{"formula": "GaSI", "sg": "Pmn21, orthorhombic", "case": "neutral vacant I site (VI), 36-atom cell, μi = μi(pure element)", "xc": "r2SCAN+D4", "energy of formation [eV]": 2.22}
{"formula": "Ru5Pt4 intermetallic", "sg": "I4/mmm, tetragonal", "case": "(100) facet, 8.1 Å thin film", "xc": "HISS", "remark": "doubtful: it includes the strain energy of another functional's geometry", "γ_surf [J/m²]": 3.03}